Computed values

PBE0-D3(BJ)//ωB97X-D3(BJ) gives Sc–NH$_{2}$ bond cleavage in gas-phase Sc(NH$_{2}$) (remark: not checked against measurements) a bond dissociation energy at 0 K of 3.64 eV.